Calculated properties

| Formula | Space group | Theory | Remark | Result |
|---|---|---|---|---|
| Cr4 O9 V2 | P-3c1, no. 165 | DFT-r2SCAN | - | mean spins with what they induce (V) 1.82 μB |
| Cu1 Fe3 O16 P4 | Pm, no. 6 | r²SCAN+U | - | mean spins with what they induce (Cu) 2 μB |
| Ga2 Ni3 V1 | P4/mmm, no. 123 | DFT-r2SCAN | - | mean spins with what they induce (V) 2.14 μB |
| Nb1 Rh3 V2 | P4/mmm, no. 123 | DFT-r2SCAN | - | mean spins with what they induce (V) 1.08 μB |
| Bi2 Fe1 Pd1 Ti2 | I-42d, no. 122 | DFT-r2SCAN | - | mean spins with what they induce (Ti) 0.64 μB; mean spins with what they induce (Fe) 1.28 μB |
| F7 Mo1 Tl3 | Cm, no. 8 | r²SCAN+U | - | mean spins with what they induce (Mo) 2 μB |
| Ca1 Cl8 Ir1 Li2 | P-1, no. 2 | r²SCAN+rVV10 | - | mean spins with what they induce (Ir) 1 μB |
| Co1 Lu1 Si1 | Pnma, no. 62 | DFT-r2SCAN | With all its spins parallel, the crystal lies 19 meV per spin above this order in r2SCAN, which is far less than in the model. So its spins don't follow the model, and none of these values can be relied on | mean spins with what they induce (Co) 0.59 μB |
| Ag1 F6 Pd2 | C2/m, no. 12 | DFT-r2SCAN | - | mean spins with what they induce (Ag) 1 μB |
| Mn1 Ni1 V6 | P4/mmm, no. 123 | DFT-r2SCAN | - | mean spins with what they induce (Mn) 1.53 μB |
| Al1 Ba2 Gd1 Se5 | P-1, no. 2 | r²SCAN+rVV10 | - | mean spins with what they induce (Gd) 7 μB |
| Co1 Hf4 Ni1 | I422, no. 97 | DFT-r2SCAN | - | mean spins with what they induce (Co) 1.07 μB |
| perovskite EuPdH3 | - | r²SCAN+U | - | mean spins with what they induce (Eu) 7.09 μB |
| Ge1 K1 Se3 V1 | P21/m, no. 11 | r²SCAN+rVV10 | - | mean spins with what they induce (V) 2 μB |
| Ca2 Mn1 O4 | I4/mmm, no. 139 | DFT-r2SCAN | - | mean spins with what they induce (Mn) 2.94 μB |
| Ba2 Hf1 O6 Rh1 | Fm-3m, no. 225 | DFT-r2SCAN | - | mean spins with what they induce (Rh) 1 μB |